## the Σ5 (310)[001] symmetric tilt grain boundary in bcc Ta
r²SCAN results
min. Ta-Ta interatomic distance, d_min: 2.64 angstrom